Simulation summary

1. Si(111), with one F on each top Si atom, etch step (*Si)3SiF + H(g) → (*Si)2SiHF + *Si• (H• breaking the Si-Si back bond), 1.15 nm² cell: r²SCAN+rVV10 (remark: not checked against measurements) energy of adsorption before the reaction step (negative if bound) -0.04 eV